Simulation summary

Crystal  Space group  Functional  Result
SiTe  Cmc21  r2SCAN+D3(BJ)  volume per atom 29 Å3/atom
B3AlAsSb3  P3m1  DFT-HSE06  calculated E_gap 0.0 eV
HfPdAgCd  F-43m  DFT-HSE06  density of states N(E) averaged over approximately E_F ± 0.2 eV 0.546 states/eV per atom; mean Fermi speed 5.434 10⁵ m/s; arithmetic mean of the Voigt and Reuss shear moduli 35.76 GPa; Hill-averaged Young's modulus 98.17 GPa; C11 147.9 GPa; C12 118.6 GPa
Gd3CuAg2O6  C2/m  DFT-r2SCAN  VRH Poisson's ratio 0.383; polycrystalline longitudinal sound velocity 4.694 km/s; shear sound speed (polycrystalline) 2.042 km/s; elastic-constant Debye temperature T_D 267.9 K